{"compound": "SiMe3(OMe) adsorbed on Mo(110), with half a layer of O in threefold hollows (2×1)", "system": "coverage 0.89 per nm², reacted: split into SiC3H9 (on O) and CH3O (on Mo), 1 Si-O bond opened", "method": "vdW-DF2", "remark": "not checked against measurements; other products may be lower", "reactive adsorption energy E_ads vs. gas-phase adsorbate (more negative = stronger binding) [eV]": -1.45}
{"compound": "Al(NEt2)3 adsorbed on α-cristobalite SiO2(101) with 4.9 single silanols per nm²", "system": "coverage 0.61 per nm², reacted: AlC12H31N3 (with H from the surface, on O)", "method": "r2SCAN+rVV10", "remark": "this method missed its lab check; counts from the monomer, though the vapour can be largely dimers; other products may be lower", "reactive adsorption energy E_ads vs. gas-phase adsorbate (more negative = stronger binding) [eV]": -3.31}
{"compound": "HCl on GaN(0001) where each top Ga atom carries either OH (three in four) or H2O (one in four)", "system": "coverage 0.95 per nm², reacted: split into Cl (unbound) and H (on O), 1 Cl-H bond opened", "method": "ωB97M-V//r2SCAN+rVV10", "remark": "not checked against measurements; the slab has an unscreened polarization field; the surface is metastable, as it has a lower form; other products may be lower", "reactive adsorption energy E_ads vs. gas-phase adsorbate (more negative = stronger binding) [eV]": -0.78}
{"compound": "HI on a β-Si3N4(0001) substrate with NH2 and NH areal densities of 6.0 and 6.0 nm⁻², respectively", "system": "coverage 0.67 per nm², reacted: split into I (unbound) and H (on N), 1 I-H bond opened", "method": "HSE06-D3//r2SCAN+rVV10", "remark": "not checked against measurements; other products may be lower", "reactive adsorption energy E_ads vs. gas-phase adsorbate (more negative = stronger binding) [eV]": -1.44}
{"compound": "AlMe3 adsorbed on bare Ge(100), with buckled dimers (p(2×2))", "system": "coverage 0.78 per nm², reacted: split into AlC2H6 (on Ge) and CH3 (on Ge), 1 Al-C bond opened", "method": "ωB97M-V//r2SCAN+rVV10", "remark": "the same calculation in r2SCAN+rVV10 missed its lab check; counts from the monomer, though the vapour can be largely dimers; other products may be lower", "reactive adsorption energy E_ads vs. gas-phase adsorbate (more negative = stronger binding) [eV]": -2.02}
{"compound": "adsorbed MoO2Cl2 on bare Cu(111)", "system": "coverage 1.14 per nm², reacted: split into MoO2Cl (on Cu) and Cl (on Cu), 1 Mo-Cl bond opened", "method": "r2SCAN+rVV10", "remark": "this method missed its lab check; other products may be lower", "reactive adsorption energy E_ads vs. gas-phase adsorbate (more negative = stronger binding) [eV]": -1.91}
{"compound": "HexSH adsorbed on bare θ-TaN(0001), ending in Ta", "system": "coverage 1.12 per nm², reacted: split into C6H13S (on Ta) and H (on Ta), 1 S-H bond opened", "method": "vdW-DF2", "remark": "the same calculation in r2SCAN+rVV10 missed its lab check; the surface is metastable, as it has a lower form; other products may be lower", "reactive adsorption energy E_ads vs. gas-phase adsorbate (more negative = stronger binding) [eV]": -3.94}
{"compound": "H2O2 on H-terminated Si0.5Ge0.5(100)-(2×1), with one H per dimer atom", "system": "coverage 0.82 per nm², reacted: split into 2 × OH (on Si), 1 O-O bond opened", "method": "HSE06-D3//r2SCAN+rVV10", "remark": "not checked against measurements; one random arrangement of the alloy; other products may be lower", "reactive adsorption energy E_ads vs. gas-phase adsorbate (more negative = stronger binding) [eV]": -5.18}
{"compound": "HfCp(NMe2)3 adsorbed on bare RuAl(110)", "system": "coverage 1.00 per nm², reacted: split into HfC11H22N3 (on Al and Ru) and H (on Ru), 4 Hf-C and 1 C-H bonds opened", "method": "vdW-DF2", "remark": "the same calculation in r2SCAN+rVV10 missed its lab check; other products may be lower", "reactive adsorption energy E_ads vs. gas-phase adsorbate (more negative = stronger binding) [eV]": -1.05}
{"compound": "W(CO)6 adsorbed on the clean C54 TiSi2(001) surface", "system": "coverage 0.64 per nm², reacted: split into WC6O5 (on Si and Ti) and O (on Si and Ti), 1 C-O bond opened", "method": "rev-vdW-DF2", "remark": "not checked against measurements; the thin slab distorts; the surface is metastable, as it has a lower form; other products may be lower", "reactive adsorption energy E_ads vs. gas-phase adsorbate (more negative = stronger binding) [eV]": -3.93}
{"compound": "AlMe2Cl adsorbed on bare diamond(100), with symmetric dimers (2×1)", "system": "coverage 0.99 per nm², reacted: split into AlCH2Cl (on C), CH3 (on C) and H (on C), 1 Al-C and 1 C-H bonds opened", "method": "r2SCAN+rVV10", "remark": "this method missed its lab check; counts from the monomer, though the vapour can be largely dimers; other products may be lower", "reactive adsorption energy E_ads vs. gas-phase adsorbate (more negative = stronger binding) [eV]": -6.85}
{"compound": "HfCp2Cl2 adsorbed on bare Ru(0001)", "system": "coverage 0.99 per nm², reacted: split into HfC10H10Cl (on Ru) and Cl (on Ru), 1 Hf-Cl bond opened", "method": "rev-vdW-DF2", "remark": "the same calculation in r2SCAN+rVV10 missed its lab check; other products may be lower", "reactive adsorption energy E_ads vs. gas-phase adsorbate (more negative = stronger binding) [eV]": -2.30}